{"compound": "Ba6RhPtAu2", "space_group": "R3", "method": "DFT (r2SCAN)", "calculated band gap including spin-orbit coupling [eV]": 0.00}
{"compound": "La6P2NTe3", "space_group": "C2/m, monoclinic", "method": "r²SCAN+rVV10", "calculated band gap including spin-orbit coupling [eV]": 0.00}
{"compound": "CuGaTe2", "space_group": "R3m, rhombohedral", "method": "hybrid DFT (HSE06)", "calculated band gap including spin-orbit coupling [eV]": 0.00, "observed": "CuGaTe2 (chalcopyrite, I-42d): band gap = 1.24 eV (direct)"}
{"compound": "RhTa3S6", "space_group": "P6322", "method": "hybrid DFT (HSE06)", "calculated band gap including spin-orbit coupling [eV]": 0.00}
{"compound": "CaNi5Sn3", "space_group": "Cmcm, orthorhombic", "method": "DFT (r2SCAN)", "calculated band gap including spin-orbit coupling [eV]": 0.00}
{"compound": "TaNb2W8", "space_group": "C2/m, monoclinic", "method": "DFT (r2SCAN)", "calculated band gap including spin-orbit coupling [eV]": 0.00}
{"compound": "Ti2Ir3Zn", "space_group": "P4/mmm", "method": "DFT (r2SCAN)", "calculated band gap including spin-orbit coupling [eV]": 0.00}
{"compound": "NaBiSn2S4", "space_group": "Fmm2, orthorhombic", "method": "hybrid DFT (HSE06)", "calculated band gap including spin-orbit coupling [eV]": 0.00}
{"compound": "IrPdSb", "space_group": "P4/nmm", "method": "DFT (r2SCAN)", "calculated band gap including spin-orbit coupling [eV]": 0.00}
{"compound": "HfMnGa", "space_group": "Amm2, orthorhombic", "method": "DFT (r2SCAN)", "calculated band gap including spin-orbit coupling [eV]": 0.00}
{"compound": "HfRhGa4", "space_group": "Cmcm, orthorhombic", "method": "DFT (r2SCAN)", "calculated band gap including spin-orbit coupling [eV]": 0.00}
{"compound": "Sc2OsTl", "space_group": "P4/mmm", "method": "DFT (r2SCAN)", "calculated band gap including spin-orbit coupling [eV]": 0.00}
{"compound": "TiTaMoAl", "space_group": "P4mm", "method": "DFT (r2SCAN)", "calculated band gap including spin-orbit coupling [eV]": 0.00}
{"compound": "HfCu5Au6", "space_group": "Immm, orthorhombic", "method": "DFT (r2SCAN)", "calculated band gap including spin-orbit coupling [eV]": 0.00}
{"compound": "TlAc3O3", "space_group": "C2/m, monoclinic", "method": "hybrid DFT (HSE06)", "calculated band gap including spin-orbit coupling [eV]": 0.00}
{"compound": "La6Ge2Bi", "space_group": "Immm, orthorhombic", "method": "DFT (r2SCAN)", "calculated band gap including spin-orbit coupling [eV]": 0.00}
{"compound": "NiAsTe", "space_group": "P2_1/c, monoclinic", "method": "DFT (r2SCAN)", "calculated band gap including spin-orbit coupling [eV]": 0.00}
{"compound": "PbLa4Se3", "space_group": "I4/mmm, tetragonal", "method": "hybrid DFT (HSE06)", "calculated band gap including spin-orbit coupling [eV]": 0.00}
{"compound": "Pt2Te3", "space_group": "R-3m", "method": "hybrid DFT (HSE06)", "calculated band gap including spin-orbit coupling [eV]": 0.00}
{"compound": "Rh2Pt", "space_group": "Immm, orthorhombic", "method": "DFT (r2SCAN)", "calculated band gap including spin-orbit coupling [eV]": 0.00}
{"compound": "HfBi", "space_group": "Cmcm, orthorhombic", "method": "DFT (r2SCAN)", "calculated band gap including spin-orbit coupling [eV]": 0.00}
{"compound": "BiAuTe", "space_group": "P3m1", "method": "hybrid DFT (HSE06)", "calculated band gap including spin-orbit coupling [eV]": 0.00}
{"compound": "Bi3PtO7", "space_group": "C222_1, orthorhombic", "method": "hybrid DFT (HSE06)", "calculated band gap including spin-orbit coupling [eV]": 0.00}
{"compound": "IrPdPt2", "space_group": "P4/mmm", "method": "DFT (r2SCAN)", "calculated band gap including spin-orbit coupling [eV]": 0.00}